| compound | case | theory | remark | result |
|---|---|---|---|---|
| the reaction C6H6* → cyclo[CCHCHCHCHCH]* + H* on W(110) | - | harmonic transition-state theory on r²SCAN+rVV10//rev-vdW-DF2 | the same calculation in rev-vdW-DF2 missed its lab check on barriers | base-10 logarithm of the forward reaction rate constant in s⁻¹ at 200 °C 5.1; base-10 logarithm of the forward reaction rate constant in s⁻¹ at 300 °C 6.5; base-10 logarithm of the forward reaction rate constant in s⁻¹ at 400 °C 7.6; log10 of the reverse rate constant in s⁻¹ at 300 °C, per site at unit coverages 4.8; base-10 logarithm of the reactive sticking coefficient at 300 °C 0.0 |
| the reaction O2* → 2 O* on Ru/Si-terminated CsCl-type RuSi(110) precovered with 13.4 O per nm² | 0.97 nm² cell | rev-vdW-DF2 | not checked against measurements; the surface itself rearranges; the layer rearranges into a higher form than its reference, and a lower one may exist; an adsorbed state may be short-lived; it may split as it lands; the layer rearranges into a lower form than its reference; the layer has a lower arrangement that the search missed; may include a further rebuilding of the surface | reaction energy relative to isolated adsorbed species, without coadsorbate interactions -3.61 eV |
| beta-Si$_3$N$_4$ | gold interstitial (Au$_{\mathrm{i}}$), charge -2, spin 1/2, about Cs symmetry, nucleus: Si with 5 N at 1.73 to 2.05 Å, 3.58 Å from the atom with the most spin | PBEsol on HSE06 geometries | this charge is never the stable one | net spin within the atom's Voronoi cell 0.015 electrons |
| gas-phase dissociative electron attachment e⁻ + CH2C≡CH → CH2C⁻ + CH | parent molecule: propargyl radical | B2GP-PLYP-D3(BJ)//ωB97X-D3(BJ) | not checked against measurements | minimum energy thermochemically required for the reaction at 0 K 6.31 eV |
| gas-phase dissociation Si(nPr)Cl2 → Si(nPr)Cl + Cl | - | CCSD(T)//ωB97X-D3(BJ) | not checked against measurements | D_0 3.34 eV |
| native oxide of molybdenum, modeled as amorphous MoO$_3$ with 4.1 OH per nm² | reaction O-H* + Mo(cht)(CO)3 → O-Mo(CO)3(cht·H)* (Mo(cht)(CO)3 = tricarbonyl(cycloheptatriene)molybdenum), 1.46 nm² surface unit cell | HSE06-D3(BJ)//r²SCAN+rVV10 | r2SCAN+rVV10 missed its lab check on barriers; an electron probably moves on adsorption; its electronic state is in doubt; one patch of a glass that a learned potential made | E$_a$ from the adsorbed state 2.11 eV |
| Mo-site-doped 2H-MoSe$_2$ (P63/mmc) with an atomic ratio V/(Mo + V) of 2% (3.2×10²⁰ cm⁻³) | layered bulk, neutral dopants in a periodic supercell, undoped r2SCAN+rVV10 lattice parameters, without SOC | LAK on r²SCAN+rVV10 geometries | not checked against measurements | change in VBM energy due to doping, with the host atom cores as reference 0.050 eV; unfolded weight at the valence band edge E$_v$ 95 %; percentage contribution of vanadium to the valence band maximum (VBM) 4.3 %; doping-induced conduction band edge shift (aligned at the host cores) 0.020 eV; spectral weight retained by the conduction band edge 99 %; percentage contribution of vanadium to the conduction band minimum (CBM) 0.7 % |
| wurtzite ZnO with Ca on 25% of the cation sites | (0001) film at +1% biaxial strain, one quasi-random Zn36Ca12O48 cell | DFT (r2SCAN) | not checked against measurements | lattice constant a 3.412 Å; c-axis lattice parameter 5.154 Å |
| a-TiO$_2$ (4.1 OH/nm²) | reaction O-H* + HfCl4 → O-HfCl3* + HCl at a full inhibitor layer of ethanol (bound by EtOH + OH* → C2H5O* + H2O; 4.1 per nm²), less one molecule per cell,, 1.46 nm² supercell, gas pressure 10 Pa | transition-state theory on HSE06-D3(BJ)//r²SCAN+rVV10 | not checked against measurements; from a constrained structure, not a true saddle; one patch of a glass that a learned potential made; the products lie above the transition state; with estimated vibrations | Arrhenius E$_a$ of the reaction from the adsorbed state at 250 °C 0.78 eV; log10(k/s⁻¹) from the adsorbed state at 250 °C 5.6; log10 of the reaction probability per impingement at T = 250 °C 0.0 |
| amorphous SiO2 with 4.1 OH per nm² | band of the Si-O stretch of OH bonded to Si (mixed with the motion of the slab's own bonds; 4 modes per cell) at the reacting site before the step O-H* + SiMe3(NMe2) → O-SiMe2(NMe2)* + CH4, 1.5 nm² cell | DFT (PBEsol) | one small patch, and a learned potential made the glass | average length of the stretching bonds 1.630 Å |
| O vacancy in amorphous In–Ga–O with a cation ratio In:Ga of 3:1 | 180-atom supercell, sample 8, E$_F$ at the CBM, referenced to ½O$_2$ | DFT (r2SCAN) | a learned potential made the glass; not checked against measurements; corrected for the glass's own relaxation | E$_f$ + E$_m$ (lowest formation energy, long-range migration barrier), q = +2 2.48 eV |
| *CH$_2$CH(CH)O → *CHCH(CH)O + *H over Ir(211) | - | r²SCAN+rVV10//rev-vdW-DF2 | not checked against measurements | reaction energy relative to isolated adsorbed species, without coadsorbate interactions -0.46 eV |